Relaxed structures from a DFT study of interstitial H near the interface of ZrO2/SiO2 on Si(001)

They can include metastable forms and reference structures, such as a clean host or a free molecule. Learned potentials proposed many of the starting structures, and made any amorphous part.

A periodic cell (H5O130Si122Zr33, charge -1), relaxed in r2SCAN:
290
Lattice="10.8885 0 0 0 10.8885 0 1.0815 -0.3679 38.1182" pbc="T T T"
O 2.882 2.74 0.182
O 8.339 8.124 0.237
Si 4.06 3.868 0.304
Si 9.48 9.282 0.289
Si 1.616 1.744 0.438
Si 2.021 7.053 0.398
Si 4.124 9.394 0.449
Si 7.217 6.982 0.516
Si 7.533 1.806 0.584
Si 9.205 3.586 0.632
Si 2.846 0.06 1.641
Si 0.262 8.156 1.567
Si 8.502 0.03 1.741
Si 5.698 2.789 1.675
Si 3.049 5.47 1.744
Si 8.325 5.392 1.819
Si 5.654 8.202 1.774
Si 0.124 2.769 1.881
Si 4.294 1.385 3.002
Si 9.803 6.801 3.023
Si 1.55 9.536 3.026
Si 1.584 4.163 3.098
Si 7.055 9.58 3.077
Si 9.804 1.3 3.222
Si 6.948 4.108 3.186
Si 4.361 6.808 3.157
Si 5.649 0.032 4.415
Si 2.949 2.743 4.407
Si 2.932 8.193 4.417
Si 8.424 8.171 4.4
Si 8.37 2.71 4.471
Si 0.234 5.494 4.468
Si 0.276 10.839 4.523
Si 5.664 5.47 4.564
Si 1.626 1.374 5.821
Si 7.002 1.365 5.816
Si 4.271 4.084 5.837
Si 9.754 4.093 5.808
Si 1.588 6.847 5.815
Si 7.077 6.838 5.837
Si 4.305 9.545 5.796
Si 9.755 9.5 5.83
Si 2.969 0.018 7.195
Si 8.381 -0.002 7.151
Si 0.232 2.728 7.168
Si 5.656 2.73 7.175
Si 8.412 5.449 7.198
Si 2.928 5.473 7.172
Si 0.225 8.159 7.199
Si 5.68 8.191 7.174
Si 9.735 1.361 8.519
Si 1.58 4.113 8.531
Si 7.019 4.081 8.538
Si 4.313 6.809 8.535
Si 1.589 9.527 8.539
Si 7.046 9.545 8.544
Si 4.334 1.377 8.56
Si 9.764 6.804 8.575
Si 5.711 0.023 9.91
Si 11.075 -0.024 9.873
Si 8.364 2.706 9.899
Si 2.975 2.781 9.876
Si 5.668 5.442 9.906
Si 11.113 5.436 9.928
Si 2.967 8.179 9.902
Si 8.386 8.17 9.917
Si 1.582 1.378 11.117
Si 4.373 9.535 11.246
Si 7.039 1.357 11.336
Si 4.338 4.096 11.319
Si 9.7 4.08 11.251
Si 1.601 6.812 11.263
Si 7.013 6.807 11.271
Si 9.721 9.528 11.309
Si 2.988 0.09 12.453
Si 11.081 2.648 12.484
Si 2.983 5.503 12.649
Si 8.354 5.453 12.641
Si 11.12 8.161 12.625
Si 8.341 -0.049 12.739
Si 5.693 2.725 12.721
Si 5.702 8.173 12.674
Si 1.548 4.036 13.765
Si 1.689 9.594 13.775
Si 4.289 1.313 14.003
Si 9.801 1.306 13.969
Si 9.748 6.811 13.999
Si 7.028 4.112 14.105
Si 4.282 6.9 14.087
Si 7.014 9.473 14.205
Si 2.621 2.513 15.145
Si 10.96 5.176 15.136
Si 0.57 0.153 15.203
Si 8.753 2.942 15.246
Si 3.293 8.743 15.247
Si 5.102 10.384 15.293
Si 5.856 5.758 15.397
Si 8.252 7.848 15.529
O 1.566 1.368 15.639
O 9.872 4.061 15.708
O 7.068 6.765 15.831
H 0.876 5.791 16.213
O 2.99 3.312 16.504
O 8.221 2.148 16.566
O 11.229 10.207 16.593
H 5.379 -0.085 16.696
O 2.488 8.57 16.688
O 5.089 5.427 16.796
O 8.922 8.141 16.998
Si 1.322 9.321 17.565
O 6.404 3.477 17.801
Si 7.824 2.715 18.04
O 10.013 5.941 17.975
Si 2.515 3.375 18.061
O 1.003 3.997 18.171
Si 5.287 4.589 18.167
Si 9.794 7.523 18.247
O 11.247 8.239 18.271
O 9.125 3.572 18.514
O 2.551 1.902 18.69
O 3.795 4.185 18.695
Si 10.432 4.55 18.732
O 2.089 10.218 18.662
O 7.398 1.514 19.001
O 6.005 5.429 19.348
Si 2.002 0.674 19.583
O 9.028 7.753 19.67
O 11.337 0.95 19.896
O 6.455 10.09 19.962
Si 7.425 0.496 20.249
O 10.649 4.889 20.277
O 8.972 0.034 20.4
O 2.853 0.535 20.939
Si 6.305 5.182 20.921
Si 10.153 0.991 20.989
O 9.598 2.484 21.169
Si 9.204 8.031 21.271
O 7.753 4.713 21.429
Zr 5.884 8.826 21.361
O 5.191 4.136 21.508
O 6.174 6.684 21.538
O 10.346 9.05 21.614
O 7.002 1.165 21.653
O 3.186 5.759 21.766
Zr 9.777 4.326 21.946
O 4.045 8.251 21.992
O 7.793 8.567 22.004
O 2.743 3.137 22.225
O 9.368 6.658 22.161
Si 3.804 4.352 22.289
O 1.475 7.729 22.254
O 10.711 0.493 22.453
Si 2.925 7.182 22.482
O 5.258 10.338 22.64
Zr 3.147 1.012 22.858
H 10.891 2.992 23.036
O 11.372 5.127 23.176
Zr 11.512 9.308 23.203
Zr 7.559 6.558 23.257
O 2.528 9.969 23.39
Zr 6.564 0.864 23.568
O 4.882 1.996 23.651
O 3.786 4.553 23.941
O 6.443 4.985 23.944
O 1.661 1.671 23.984
O 8.43 2.018 24.008
O 8.883 4.846 24.003
O 3.281 7.186 24.145
O 5.84 7.591 24.081
Zr 1.67 3.796 24.162
Zr 4.41 9.18 24.214
Zr 10.421 1.519 24.259
Zr 10.406 6.122 24.741
O 8.626 7.436 24.803
O 11.441 7.904 24.771
O 6.274 10.136 24.907
O 10.695 10.504 24.892
Zr 7.528 3.624 25.113
Zr 4.993 5.931 25.069
O 3.779 0.3 25.178
O 10.977 3.158 25.417
O 6.591 1.691 25.592
O 1.322 5.507 25.575
Zr 4.499 2.266 25.771
O 2.684 3.062 26.002
O 5.591 4.02 26.084
Zr 2.107 7.301 26.121
O 3.72 8.751 26.134
O 6.651 6.307 26.455
O 3.744 6.028 26.648
O 8.557 9.778 26.577
O 9.752 6.073 26.681
Zr 6.77 -0.193 26.802
Zr 8.262 7.606 26.81
Zr 10.491 10.334 26.937
O 1.467 0.784 27.014
O 8.006 3.768 27.029
O 1.319 9.132 27.027
Zr 3.047 10.478 27.007
O 9.899 1.434 27.05
Zr 0.989 2.749 27.27
O 4.71 0.952 27.46
O 6.432 8.885 27.678
Zr 6.504 4.936 28.012
O 10.003 8.07 28.061
O 1.844 6.851 28.21
O 7.273 1.139 28.29
O 10.396 3.948 28.316
Zr 8.908 2.477 28.49
O 2.273 3.792 28.476
O 4.908 3.721 28.645
Zr 3.374 5.509 28.647
O 8.042 6.22 28.667
Zr 9.982 5.922 28.802
O 5.216 6.436 29.008
O 2.851 9.668 29.006
Zr 0.867 8.551 29.129
O 10.639 10.387 29.053
Zr 5.609 1.887 29.333
O 0.893 1.92 29.529
O 7.321 3.462 29.539
Zr 5.789 8.375 29.534
O 5.416 10.54 29.844
O 3.721 1.529 30.045
O 10.998 7.028 30.264
O 9.247 1.865 30.427
Zr 2.358 2.999 30.376
O 7.411 8.26 30.546
O 2.858 5.156 30.551
Zr 3.591 10.381 30.687
Zr 10.898 0.531 30.767
O 9.566 4.65 30.938
O 4.453 8.515 31.102
O 1.012 9.411 31.057
O 5.864 2.511 31.422
Zr 7.94 3.268 31.539
O 1.966 0.922 31.807
O 1.072 3.702 31.889
Si 7.713 8.454 32.119
O 3.548 3.429 32.246
Si 10.594 4.53 32.161
O 7.083 4.966 32.253
Zr 11.172 7.934 32.314
O 9.175 7.913 32.418
O 9.885 0.087 32.477
O 2.428 7.257 32.459
O 7.443 9.997 32.511
Si 4.861 2.631 32.697
Zr 2.537 5.219 32.653
O 7.847 1.751 32.831
O 11.238 5.868 32.79
O 6.528 7.62 32.949
O 3.208 9.884 32.918
Si 8.413 0.275 33.113
O 4.275 1.166 33.111
Si 2.762 0.527 33.186
O 4.753 5.972 33.179
Zr 4.092 8.007 33.167
O 9.8 3.637 33.303
Si 6.401 5.969 33.282
O 5.465 3.342 34.046
O 11.214 8.748 34.146
O 1.937 0.825 34.513
O 2.421 5.233 34.631
O 8.273 0.096 34.743
O 7.219 5.858 34.697
Si 10.008 3.474 34.944
O 3.423 7.644 35.042
O 11.529 2.919 35.312
O 8.817 2.538 35.482
O 9.66 4.941 35.526
O 9.269 7.495 35.459
Si 1.977 1.987 35.647
O 3.507 2.574 35.55
Si 5.135 2.825 35.567
Si 10.766 8.166 35.57
O 6.221 1.6 35.733
Si 8.501 6.084 35.674
Si 2.445 6.483 35.65
Si 7.834 1.271 35.756
O 11.832 7.017 35.968
O 5.459 3.824 36.825
O 10.809 9.251 36.818
O 1.891 1.281 37.111
O 2.877 5.897 37.114
O 7.864 6.024 37.175
O 8.175 0.793 37.259
H 10.784 3.65 37.431
H 5.858 9.597 37.358
O 4.125 7.889 38.095

A periodic cell (H5O130Si122Zr33, charge +1), relaxed in r2SCAN:
290
Lattice="10.8885 0 0 0 10.8885 0 1.0815 -0.3679 38.1182" pbc="T T T"
O 2.871 2.74 0.139
O 8.331 8.118 0.204
Si 4.049 3.865 0.304
Si 9.469 9.279 0.305
Si 1.61 1.744 0.429
Si 2.01 7.053 0.419
Si 4.107 9.39 0.441
Si 7.212 6.979 0.513
Si 7.525 1.807 0.593
Si 9.194 3.584 0.627
Si 2.834 0.059 1.633
Si 0.248 8.154 1.579
Si 8.486 0.027 1.747
Si 5.683 2.785 1.673
Si 3.041 5.464 1.749
Si 8.316 5.391 1.816
Si 5.641 8.199 1.762
Si 0.116 2.768 1.87
Si 4.278 1.384 3
Si 9.788 6.798 3.027
Si 1.539 9.541 3.027
Si 1.569 4.16 3.097
Si 7.037 9.576 3.075
Si 9.795 1.302 3.218
Si 6.935 4.109 3.181
Si 4.354 6.809 3.155
Si 5.632 0.031 4.411
Si 2.935 2.741 4.405
Si 2.92 8.194 4.412
Si 8.407 8.17 4.399
Si 8.357 2.712 4.466
Si 0.22 5.492 4.468
Si 0.262 10.842 4.523
Si 5.653 5.47 4.562
Si 1.611 1.375 5.82
Si 6.986 1.367 5.809
Si 4.257 4.085 5.832
Si 9.738 4.095 5.806
Si 1.574 6.85 5.81
Si 7.061 6.839 5.837
Si 4.289 9.546 5.794
Si 9.738 9.502 5.826
Si 8.364 0 7.145
Si 2.953 0.018 7.193
Si 0.216 2.73 7.165
Si 5.641 2.731 7.17
Si 2.912 5.474 7.166
Si 8.396 5.452 7.196
Si 0.209 8.161 7.194
Si 5.663 8.193 7.17
Si 9.717 1.363 8.512
Si 1.563 4.116 8.526
Si 7.002 4.083 8.534
Si 4.293 6.811 8.528
Si 1.57 9.531 8.536
Si 7.028 9.55 8.537
Si 4.316 1.38 8.557
Si 9.748 6.808 8.571
Si 5.692 0.026 9.906
Si 11.056 -0.018 9.87
Si 8.348 2.707 9.893
Si 2.954 2.783 9.873
Si 5.647 5.444 9.897
Si 11.097 5.439 9.924
Si 2.946 8.179 9.896
Si 8.37 8.179 9.909
Si 1.559 1.383 11.119
Si 9.687 4.08 11.245
Si 4.348 9.539 11.236
Si 7.023 1.361 11.33
Si 4.316 4.1 11.312
Si 1.581 6.815 11.26
Si 6.992 6.816 11.252
Si 9.703 9.537 11.306
Si 2.962 0.088 12.449
Si 11.063 2.654 12.495
Si 2.961 5.504 12.646
Si 8.334 5.462 12.615
Si 11.099 8.167 12.619
Si 8.324 -0.038 12.739
Si 5.673 2.727 12.708
Si 5.68 8.178 12.657
Si 1.533 4.042 13.781
Si 1.662 9.596 13.783
Si 4.272 1.312 13.988
Si 9.778 1.315 13.988
Si 9.716 6.815 13.982
Si 7.008 4.128 14.079
Si 4.263 6.907 14.072
Si 6.986 9.48 14.187
Si 2.612 2.502 15.138
Si 10.932 5.193 15.127
Si 0.553 0.158 15.215
Si 8.731 2.984 15.232
Si 3.28 8.744 15.238
Si 5.081 10.387 15.284
Si 5.838 5.768 15.373
Si 8.21 7.853 15.496
O 1.55 1.373 15.659
O 9.848 4.087 15.759
O 7.041 6.767 15.863
H 0.827 5.828 16.211
O 3.015 3.252 16.529
O 8.162 2.236 16.58
O 11.234 10.23 16.634
H 5.357 -0.085 16.691
O 2.488 8.564 16.699
O 5.054 5.397 16.768
O 8.899 8.172 16.972
Si 1.327 9.315 17.563
O 6.44 3.595 17.986
O 9.928 5.957 17.987
Si 7.808 2.751 18.056
Si 2.509 3.361 18.055
O 1.008 4.035 18.142
Si 5.236 4.662 18.182
Si 9.761 7.565 18.207
O 11.234 8.233 18.274
O 9.191 3.483 18.632
O 3.772 4.17 18.72
Si 10.451 4.586 18.67
O 2.103 10.188 18.696
O 2.439 1.92 18.762
O 7.42 1.53 19.018
O 5.834 5.612 19.36
Si 2.042 0.624 19.625
O 8.996 7.82 19.646
O 6.414 10.099 19.955
O 11.397 0.781 20.113
Si 7.39 0.487 20.235
H 9.446 2.713 20.168
O 10.66 4.9 20.242
O 8.941 0.002 20.379
O 2.97 0.535 20.95
Si 6.288 5.242 20.869
Si 10.139 0.819 21.083
O 9.678 2.455 21.099
O 7.755 4.633 21.147
Si 9.168 8.102 21.232
Zr 5.856 8.823 21.342
O 5.23 4.172 21.514
O 6.261 6.705 21.586
O 10.362 9.055 21.626
O 7.036 1.166 21.657
O 3.173 5.742 21.796
Zr 9.664 4.574 21.86
O 4.016 8.243 21.998
O 7.79 8.647 22.02
O 9.307 6.682 22.091
O 2.82 3.12 22.281
Si 3.852 4.359 22.301
O 1.421 7.622 22.357
Si 2.914 7.165 22.51
O 10.453 0.492 22.622
O 5.269 10.324 22.64
Zr 3.125 1.022 22.863
O 11.226 4.695 23.199
Zr 11.467 9.239 23.282
Zr 7.553 6.696 23.384
O 2.442 9.974 23.358
Zr 6.589 0.853 23.569
O 4.903 1.961 23.662
O 1.462 1.757 23.814
O 6.443 5.053 23.902
O 8.489 2.103 23.994
O 3.834 4.571 23.956
O 8.83 4.951 23.98
O 5.853 7.653 24.139
O 3.31 7.197 24.164
Zr 4.377 9.206 24.212
Zr 1.814 3.781 24.26
Zr 10.388 1.458 24.499
Zr 10.426 6.016 24.843
O 11.438 7.825 24.829
O 8.722 7.48 24.856
O 6.204 10.166 24.937
O 10.711 10.435 24.969
O 3.678 0.314 25.125
Zr 7.516 3.663 25.099
Zr 5.015 5.945 25.092
O 11.015 3.175 25.471
O 1.41 5.479 25.512
O 6.645 1.687 25.576
Zr 4.573 2.209 25.794
O 2.729 2.969 25.995
O 5.599 4.011 26.042
O 3.721 8.765 26.14
Zr 2.143 7.301 26.157
O 6.72 6.258 26.425
O 8.536 9.755 26.567
O 3.771 6.026 26.66
O 9.809 6.013 26.719
Zr 6.745 -0.245 26.84
O 9.86 1.384 26.942
Zr 8.283 7.605 26.872
O 1.426 0.757 26.992
O 8.03 3.751 27.003
O 1.331 9.101 27.049
Zr 10.463 10.246 27.015
Zr 3.017 10.474 27.021
Zr 1.016 2.719 27.34
O 4.741 0.87 27.419
O 6.472 8.809 27.68
Zr 6.542 4.904 28.021
O 10.014 8.09 28.042
O 1.882 6.835 28.22
O 7.282 1.106 28.286
O 10.409 3.898 28.327
Zr 8.911 2.424 28.47
O 2.322 3.771 28.464
O 4.952 3.673 28.602
Zr 3.414 5.488 28.675
O 8.072 6.21 28.671
Zr 9.997 5.857 28.877
O 5.267 6.389 29.003
O 2.841 9.684 29.012
O 10.646 10.379 29.076
Zr 0.896 8.527 29.165
Zr 5.641 1.866 29.367
O 0.933 1.897 29.494
O 7.368 3.449 29.516
Zr 5.816 8.34 29.565
O 5.449 10.513 29.823
O 3.75 1.513 30.015
O 11.02 6.999 30.252
O 9.286 1.858 30.398
Zr 2.382 2.98 30.393
O 2.883 5.125 30.546
O 7.445 8.232 30.548
Zr 3.627 10.365 30.696
Zr 10.927 0.523 30.798
O 9.606 4.665 30.9
O 4.456 8.488 31.076
O 1.012 9.392 31.069
O 5.883 2.519 31.403
Zr 7.973 3.266 31.553
O 1.995 0.914 31.784
O 1.083 3.682 31.875
Si 10.615 4.525 32.149
Si 7.74 8.426 32.129
O 3.565 3.406 32.235
O 7.095 4.958 32.225
O 9.203 7.881 32.411
Zr 11.2 7.927 32.373
O 9.9 0.089 32.474
O 2.452 7.237 32.462
O 7.473 9.973 32.497
Si 4.885 2.618 32.697
Zr 2.566 5.202 32.687
O 7.851 1.725 32.785
O 11.265 5.852 32.785
O 6.538 7.6 32.936
O 3.222 9.867 32.89
Si 8.421 0.259 33.118
O 4.307 1.134 33.056
Si 2.786 0.514 33.178
O 4.764 5.953 33.166
Zr 4.107 7.989 33.202
O 9.781 3.633 33.255
Si 6.415 5.947 33.279
O 5.483 3.33 34.034
O 11.215 8.764 34.158
O 1.952 0.812 34.489
O 2.437 5.226 34.638
O 8.269 0.091 34.734
O 7.233 5.837 34.68
Si 10.005 3.463 34.921
O 3.431 7.623 35.037
O 11.53 2.905 35.25
O 8.803 2.532 35.428
O 9.271 7.49 35.432
O 3.509 2.568 35.497
O 9.672 4.938 35.478
Si 1.979 1.98 35.631
Si 5.137 2.819 35.57
Si 10.758 8.17 35.59
O 6.218 1.587 35.711
Si 8.512 6.075 35.672
Si 2.443 6.471 35.676
Si 7.83 1.266 35.759
O 11.828 7.009 35.934
O 5.457 3.823 36.812
O 10.813 9.249 36.824
O 1.887 1.283 37.087
O 2.862 5.889 37.127
O 8.186 0.802 37.25
O 7.877 6.007 37.161
H 5.834 9.59 37.343
H 10.75 3.628 37.407
O 4.104 7.886 38.08

A periodic cell (H5O130Si122Zr33, charge +1), relaxed in r2SCAN:
290
Lattice="10.8885 0 0 0 10.8885 0 1.0815 -0.3679 38.1182" pbc="T T T"
O 2.865 2.741 0.141
O 8.332 8.119 0.209
Si 4.042 3.869 0.302
Si 9.463 9.287 0.302
Si 1.603 1.746 0.433
Si 2.009 7.062 0.417
Si 4.112 9.393 0.436
Si 7.209 6.985 0.525
Si 7.521 1.813 0.594
Si 9.194 3.591 0.625
Si 2.839 0.063 1.628
Si 0.251 8.167 1.574
Si 8.49 0.036 1.747
Si 5.684 2.796 1.672
Si 3.043 5.472 1.746
Si 8.323 5.398 1.818
Si 5.644 8.21 1.768
Si 0.117 2.778 1.873
Si 4.284 1.389 2.994
Si 9.797 6.806 3.023
Si 1.546 9.547 3.023
Si 1.576 4.168 3.096
Si 7.045 9.585 3.076
Si 9.801 1.309 3.217
Si 6.942 4.115 3.179
Si 4.359 6.815 3.153
Si 5.642 0.042 4.409
Si 2.945 2.749 4.401
Si 2.929 8.202 4.409
Si 8.419 8.179 4.396
Si 0.275 -0.037 4.518
Si 8.366 2.72 4.463
Si 0.231 5.503 4.465
Si 5.664 5.479 4.558
Si 1.625 1.383 5.816
Si 6.999 1.376 5.806
Si 4.272 4.092 5.826
Si 9.751 4.104 5.8
Si 7.076 6.847 5.832
Si 1.587 6.859 5.807
Si 9.754 9.511 5.82
Si 4.301 9.554 5.789
Si 8.382 0.011 7.138
Si 2.97 0.028 7.188
Si 0.233 2.741 7.157
Si 5.659 2.743 7.166
Si 2.931 5.484 7.157
Si 8.413 5.462 7.191
Si 0.226 8.173 7.19
Si 5.68 8.203 7.163
Si 4.336 1.39 8.549
Si 9.737 1.373 8.504
Si 1.585 4.127 8.515
Si 7.023 4.093 8.53
Si 4.315 6.818 8.52
Si 1.591 9.539 8.533
Si 7.049 9.559 8.526
Si 9.767 6.82 8.564
Si 5.718 0.036 9.892
Si 11.077 -0.006 9.862
Si 8.374 2.719 9.888
Si 2.977 2.796 9.861
Si 5.671 5.457 9.892
Si 11.124 5.455 9.909
Si 2.973 8.186 9.889
Si 8.39 8.192 9.903
Si 1.586 1.397 11.105
Si 9.72 4.097 11.229
Si 7.017 6.829 11.249
Si 4.383 9.545 11.222
Si 7.049 1.366 11.317
Si 4.34 4.111 11.302
Si 1.607 6.823 11.253
Si 9.725 9.55 11.298
Si 2.997 0.098 12.422
Si 11.098 2.676 12.479
Si 2.989 5.513 12.642
Si 8.374 5.479 12.6
Si 11.13 8.184 12.605
Si 8.35 -0.027 12.733
Si 5.699 2.734 12.69
Si 5.711 8.195 12.66
Si 1.571 4.044 13.786
Si 1.695 9.619 13.758
Si 4.304 1.31 13.966
Si 9.805 1.347 13.96
Si 7.049 4.131 14.043
Si 9.759 6.832 13.972
Si 4.284 6.922 14.067
Si 7.026 9.491 14.199
Si 2.654 2.489 15.13
Si 10.967 5.206 15.117
Si 0.572 0.188 15.171
Si 8.759 2.999 15.226
Si 3.293 8.764 15.233
Si 5.89 5.77 15.318
Si 5.108 10.395 15.28
Si 8.263 7.854 15.507
O 1.587 1.372 15.681
O 9.871 4.113 15.736
O 7.083 6.77 15.822
H 0.855 5.842 16.206
O 3.127 3.231 16.509
O 8.197 2.245 16.568
O 11.178 10.216 16.55
H 5.369 -0.059 16.685
O 5.149 5.36 16.72
O 2.474 8.606 16.688
O 8.925 8.105 17.008
Si 1.287 9.36 17.514
Si 2.642 3.409 18.027
O 6.525 3.572 18.044
Si 7.925 2.754 18.072
O 1.122 4.007 18.118
O 10.081 5.953 18.073
Si 5.364 4.689 18.153
Si 9.806 7.542 18.253
O 11.235 8.304 18.304
O 9.292 3.505 18.566
O 2.026 10.324 18.594
O 3.875 4.266 18.697
Si 10.561 4.531 18.694
O 2.742 2.013 18.851
O 7.572 1.517 19.026
O 5.988 5.682 19.285
Si 2.069 0.72 19.557
O 9.016 7.77 19.691
O 11.445 1.21 19.91
O 6.675 10.129 20.018
Si 7.565 0.582 20.32
O 10.823 4.765 20.276
O 9.134 0.243 20.613
H 3.268 2.814 20.647
Si 6.474 5.267 20.775
O 2.9 0.428 20.912
Si 10.435 1.022 21.134
O 7.921 4.625 21.052
Si 9.191 8.035 21.284
Zr 5.977 8.821 21.303
O 5.408 4.227 21.43
O 6.411 6.701 21.54
O 3.167 3.001 21.598
O 10.371 9 21.644
O 7.045 1.261 21.687
O 3.253 5.719 21.68
O 10.079 2.428 21.936
Zr 9.788 4.505 21.871
O 4.149 8.178 22.006
Si 3.972 4.343 22.112
O 7.843 8.631 22.087
O 9.347 6.641 22.163
O 1.533 7.639 22.236
O 11.179 0.315 22.405
Si 3.001 7.123 22.449
O 5.362 10.262 22.62
Zr 3.131 0.916 22.838
Zr 0.68 9.204 23.2
O 11.313 4.846 23.293
Zr 7.557 6.622 23.39
O 2.59 9.885 23.37
Zr 6.597 0.828 23.577
O 4.876 1.882 23.618
O 1.719 2.077 23.617
O 3.776 4.354 23.75
O 6.438 4.976 23.878
Zr 10.494 1.589 24.024
O 8.84 4.879 24.006
O 8.464 1.972 24.084
O 3.312 7.054 24.118
O 5.86 7.563 24.148
Zr 4.46 9.13 24.202
Zr 1.816 3.963 24.489
O 10.698 -0.226 24.832
O 11.455 7.839 24.785
Zr 10.341 6.084 24.856
O 8.675 7.481 24.866
O 6.188 10.13 24.966
O 3.628 0.322 25.142
Zr 7.51 3.595 25.123
Zr 5.008 5.856 25.076
O 11.018 3.017 25.408
O 6.579 1.66 25.591
O 1.247 5.495 25.737
Zr 4.512 2.152 25.772
O 5.553 3.972 25.992
O 2.714 3.015 26.097
O 3.711 8.733 26.107
Zr 2.129 7.32 26.168
O 6.643 6.253 26.42
O 3.707 5.942 26.601
O 8.576 9.776 26.591
O 9.67 5.996 26.714
Zr 6.776 -0.225 26.862
Zr 8.24 7.605 26.9
Zr 10.494 10.41 26.917
O 1.462 0.763 27.023
O 7.956 3.738 27.03
O 1.275 9.116 27.005
Zr 3.019 10.446 27.03
O 9.908 1.444 27.204
O 4.713 0.853 27.425
Zr 0.922 2.693 27.378
O 6.468 8.831 27.691
Zr 6.474 4.909 28.027
O 9.955 7.958 28.119
O 1.924 6.903 28.219
O 7.241 1.133 28.314
O 10.351 3.94 28.346
O 2.216 3.781 28.511
Zr 8.86 2.487 28.57
O 4.887 3.669 28.587
Zr 3.353 5.474 28.679
O 7.965 6.214 28.693
Zr 9.905 5.884 28.919
O 5.191 6.404 28.975
O 2.796 9.674 29.009
O 10.601 10.339 29.029
Zr 11.713 8.527 29.147
Zr 5.583 1.874 29.373
O 0.864 1.884 29.52
O 7.276 3.476 29.569
Zr 5.763 8.342 29.567
O 5.394 10.508 29.827
O 3.692 1.508 30.021
O 11.025 6.969 30.27
Zr 2.322 2.97 30.414
O 9.225 1.865 30.465
O 2.886 5.112 30.563
O 7.379 8.225 30.566
Zr 3.571 10.358 30.698
Zr 10.863 0.486 30.78
O 9.525 4.676 30.926
O 4.413 8.487 31.085
O 0.949 9.388 31.056
O 5.818 2.506 31.422
Zr 7.897 3.261 31.606
O 1.927 0.906 31.789
O 1.022 3.703 31.87
Si 7.686 8.42 32.145
Si 10.549 4.533 32.163
O 3.491 3.385 32.271
O 7.039 4.959 32.262
O 9.154 7.875 32.406
Zr 11.153 7.919 32.369
O 9.845 0.068 32.471
O 2.401 7.23 32.463
O 7.418 9.965 32.518
Si 4.819 2.599 32.714
Zr 2.507 5.198 32.695
O 7.789 1.711 32.826
O 11.204 5.852 32.812
O 3.148 9.854 32.887
O 6.487 7.599 32.961
Si 8.376 0.246 33.134
O 4.245 1.111 33.063
Si 2.719 0.501 33.181
O 4.712 5.951 33.193
Zr 4.055 7.986 33.205
O 9.73 3.626 33.269
Si 6.361 5.95 33.312
O 5.44 3.309 34.04
O 11.177 8.753 34.158
O 1.901 0.805 34.501
O 2.392 5.226 34.647
O 7.185 5.841 34.71
O 8.244 0.076 34.752
Si 9.967 3.459 34.934
O 3.379 7.631 35.042
O 11.494 2.902 35.26
O 8.769 2.524 35.445
O 9.234 7.489 35.441
O 3.475 2.558 35.507
O 9.631 4.934 35.49
Si 1.943 1.975 35.641
Si 5.105 2.805 35.579
Si 10.723 8.167 35.593
O 6.186 1.574 35.725
Si 8.475 6.075 35.687
Si 2.403 6.472 35.682
Si 7.801 1.255 35.772
O 11.787 7.004 35.95
O 5.436 3.822 36.808
O 10.789 9.256 36.818
O 1.863 1.282 37.1
O 2.842 5.897 37.13
O 7.854 6.01 37.182
O 8.162 0.795 37.263
H 5.841 9.59 37.338
H 10.755 3.64 37.409
O 4.114 7.885 38.074
